At the r2SCAN level, Pb2In3Cl7 (Cmc21) shows a volume of 32.6 Å3/atom.
At the r2SCAN level, Ga2BaO4 (P6_3, no. 173) shows an enthalpy of formation of -2.44 eV per atom.
At the r2SCAN+rVV10 level, Cd4BeTe5 (I-4) shows a ρ_calc of 5.74 g cm⁻³, a ΔE vs. competing phases of 11 meV atom⁻¹ and a cohesive energy of 2.65 eV per atom.
At the r2SCAN level, a (10-11)-oriented Mg2BaP2 surface (P-3m1, no. 164) shows a surface energy γ of 0.52 J m⁻².